Within MACE-MPA-0 (machine-learned potential), TaTi2Co8Ni (Pmm2, No. 25) is found to have an enthalpy of formation of -0.28 eV per atom. Within DFT-r2SCAN, α-Zr (P63/mmc) (remark: without LO-TO splitting) is found to have an ω_max(Γ) of 140 1/cm. Within AM05, TiMoCu6 (Pmm2, No. 25) is found to have a density of states within about 0.2 eV of the Fermi energy of 0.378 states/eV per atom. cubic Na2WO4 was studied in DFT-PBEsol, where its hole effective mass mh* harmonically averaged over directions equals 4.588 m_0. Within DFT (LDA), MnP-type IrSi is found to have a density of states within about 0.2 eV of the Fermi energy of 0.372 states/eV per atom. An atomically thin sheet of WSSe (biaxial in-plane strain ε = -1.2%) was studied in WC (remark: doubtful), where its electron affinity χ equals 4.02 eV. K2TaSbO6 (P4/mmm, No. 123) was studied in MACE-MPA-0 (machine-learned potential) (remark: without LO-TO splitting), where its ω_max(Γ) equals 771 1/cm. Within LDA+U, MnSnTa2O8 (C2/m) (spins alternating (110) planes) (remark: doubtful: it includes the strain energy of another functional's geometry) is found to have a ΔE vs. FM start of -2.52 meV per Mn atom. Within DFT-PBE, Ti2FeRh5B2 (P4/mbm, No. 127) is found to have a highest spin moment of any atom of 3.100 μ_B. Li3Au (Fm-3m, No. 225) was studied in DFT-PBEsol, where its incompressibility equals 38 GPa. YGa2AlN4 (P2/m, No. 10) (at the lattice parameters of YSc2AlN4) was studied in PET-OMAD-S (machine-learned potential), where its GH equals 45.35 GPa, its Young's modulus (Voigt–Reuss–Hill average) equals 121.1 GPa, its Poisson's ratio (Voigt–Reuss–Hill average) equals 0.336, its aggregate compressional wave velocity VP equals 5.675 km s⁻¹, its transverse sound velocity vt of the polycrystalline aggregate equals 2.824 km s⁻¹ and its Debye temperature derived from elastic moduli equals 419.6 K. Al6P4SbAs (Pm, No. 6) was studied in PET-MAD-S 1.6+D3(BJ) (machine-learned potential) (remark: without LO-TO splitting), where its ω_max(Γ) equals 440 1/cm. Sr2PbMgNb2O9 (P-3m1, No. 164) (P = 20 GPa) was studied in DFT-PBE, where its computed electronic band gap equals 3.07 eV. Within r2SCAN+rVV10, BiTaS2Se2 (P3m1, No. 156) is found to have a density of states within about 0.2 eV of the Fermi energy of 0.676 states/eV per atom. Within PET-MAD-S 1.6+D3(BJ) (machine-learned potential), ScAl2F9 (P4/mmm, No. 123) is found to have a lowest optical-branch frequency at the BZ center (negative for an imaginary mode) of -104.8 1/cm. In2GaAl3N6 (Cm, No. 8) (+2.4% strain along [100], no Poisson relaxation) was studied in DFT-PBEsol, where its strain energy equals 6.162 meV per atom and its σ (uniaxial, tension positive) equals 6.887 GPa. Within WC, Cd3MgCu2O6 (P31m) is found to have a magnetic moment per atom of 0.17 Bohr magnetons per atom. Within PET-OMat-S (machine-learned potential), Cd5Hg2S7 (R3m, No. 160) is found to have an enthalpy of formation of -0.50 eV per atom. Ba2TiOF6 (Cc) was studied in DFT-PBEsol, where its minimum first-shell distance around Ti equals 1.744 Å and its longest center-to-vertex distance in the Ti coordination polyhedron equals 2.045 Å. paraguanajuatite (Bi2Se3) was studied in optB88-vdW, where its computed electronic band gap equals 0.23 eV. In the lab, it shows a band gap of 0.27 eV (tetradymite, 298 K). YInAlN3 (C2/m, No. 12) was studied in DFT-PBEsol, where its hole effective mass mh* harmonically averaged over directions equals 0.600 m_0. GeSiO4 (Cmmm) was studied in DFT-PBEsol (remark: doubtful), where its computed electronic band gap equals 2.90 eV. Within DFT-PBE, η-Fe5Si3 is found to have a length of lattice vector a of 6.700 Å, a lattice constant c of 4.678 Å, a D_calc of 6.639 g/cm3 and a mean nearest-neighbour distance of 2.317 Å. Experimentally, it has a = 6.759, c = 4.72 Å (D8_8) and a density of 6.474 g/cm³ (X-ray). Within optB88-vdW, AuCuSn2 (Imm2, No. 44) (uniaxially strained by -1.5% along [010]) is found to have a mean atomic volume of 22.0 Å³ per atom. Within DFT (LDA), cubic Sc2O3 (Ia-3) (remark: doubtful) is found to have a hole effective mass mh* harmonically averaged over directions of 1.644 m_0. VCrH (Cm, No. 8) ((001) biaxial strain, ε = +3%) was studied in PET-MAD-S 1.6 (machine-learned potential), where its strain energy equals 11.89 meV per atom and its mean in-plane stress σ∥ (positive = tensile) equals 7.157 GPa. Within DFT-PBEsol, KScTi2O6 (P4/mmm, No. 123) (remark: doubtful: it includes the strain energy of another functional's geometry) is found to have an enthalpy of formation of -2.90 eV per atom. Within DFT-r2SCAN, W3MoIr2Cu2 (Pm, No. 6) (+3% equibiaxial strain in (010), other strain components zero) is found to have a mean nearest-neighbour distance of 2.700 Å, a minimum first-shell distance around Cu of 2.703 Å and a longest center-to-vertex distance in the Cu coordination polyhedron of 2.916 Å. Within DFT-PBE, TiNbAl2 (R-3m) is found to have a computed electronic band gap of 0.00 eV. PbGe2S3 (P-3m1, No. 164) was studied in DFT (LDA), where its computed electronic band gap equals 0.00 eV. Within MS2, NiMn2SnO6 (R3, No. 146) ((0001) biaxial strain, ε = -1.5%) is found to have a highest spin moment of any atom of 3.929 μ_B. Within DFT-r2SCAN, Ag2CuSn (P3m1, No. 156) (P = 7.5 GPa) (remark: doubtful) is found to have a Fermi velocity averaged over the Fermi surface of 9.722 10⁵ m/s.